According to r²SCAN+rVV10, Ta(NMe2)5 adsorbed on GaN(0001), with OH on three in four of the top Ga atoms and H2O on the rest (non-dissociative adsorption, θ = 0.95 nm⁻²) (remark: not checked against measurements; the slab has an unscreened polarization field; the surface is metastable, as it has a lower form) has an adsorption energy (negative if bound) of -0.83 eV. According to r²SCAN, the Mn_Cu-O_i pair in Cu (space group Fm-3m) (1.90 Å pair in a 108-site cell, 4 host atoms common to both first shells, O–Cu coordination number 5) has a shortest O-Cu distance of 1.98 Å. According to HSE06, the bismuth–oxygen complex (Bi_{Ge}–O_{i}) in Ge-I (μ_tot(q = 0) = 1 μB, μ_tot(q = -1) = 0 μB) (remark: one charge is never the lowest (negative U); the pair isn't bound at some charges) has a transition level above valence band (0/-1) of 0.35 eV and a transition level below conduction band (0/-1) of 0.44 eV. At the HSE06 (partly with r²SCAN force constants) + T-matrix and Boltzmann transport level, chromium at an interstitial site (Cr_{i}) in 4H-SiC (space group P63mc) (4H, q = +1, 1 unpaired spin(s), phonon–carrier scattering neglected, 1×10^20 cm⁻³ defects, averaged over directions) (remark: the same calculation in r2SCAN missed its lab check on dopants that give free carriers; the defect's scattering is probably a little low; leaves out scattering by the defect's spin or reorientation) shows a lattice thermal conductivity at 300 K (free paths limited by boundaries to 20 nm) of 25.0 W/(m K), a lattice thermal conductivity at 300 K (free paths limited by boundaries to 100 nm) of 55.8 W/(m K) and a lattice thermal conductivity at 300 K (free paths limited by boundaries to 1000 nm) of 115 W/(m K). At the r²SCAN+rVV10 level, the band of the Si-O stretch of O bonded to Hf and Si (mixed with the Hf-O stretch of O bonded to Hf and Si; the higher in wavenumber of 2 such; one mode per cell) at the reacting site after the step Hf-O-H* + SiMe3(NMe2) → Hf-O-SiMe3* + HNMe2 (earlier: HfCl4 binds at O-H and loses Cl as HCl, then H2O replaces the grafted group's Cl with OH, releasing HCl (three times)) on alpha-cristobalite SiO2 (101) surface carrying 4.9 × 10¹⁴ single silanols/cm² (1.6 nm² per periodic cell) (remark: not checked against measurements; the product may have lower forms) shows an infrared intensity (per cell, field normal to the surface) of 230 km/mol. At the HISS level, the carbon–vacancy complex (C_{As}–V_{As}) in cubic GaAs (μ_tot(q = +2) = 0 μB, μ_tot(q = +1) = 1 μB) (remark: one charge is never the lowest (negative U); such values missed their lab check) shows an emission width at 0 K (electron capture at charge +2) of 0.11 eV. According to r²SCAN+rVV10, a surface Al atom (bonded to 3 N, and to C of the adsorbate; 1.8 Å below the adsorbate-free surface's top heavy atom; one of 2 alike) beside intact adsorbed SiMe3Cl on AlN(0001) with a 3:4 ratio of adsorbed F to top-layer Al (adsorbed at a surface density of 1.00 × 10¹⁴ per cm²) (remark: the slab has an unscreened polarization field; at best metastable, as a reacted form is lower; a bond of the surface opens) has a shortest bond length Al-N of 1.84 Å, a longest bond length Al-N of 1.89 Å and a bond length Al-C (to the adsorbate) of 2.35 Å. According to LAK on r²SCAN geometries, an O atom (bonded to 3 Ga at 1.85 to 2.05 Å) in a-Ga2O3 (defect-free, melt-quenched sample 8) (remark: such values missed their lab check; a learned potential made the glass) has a quadrupole coupling C_Q of ¹⁷O of 5.81 MHz.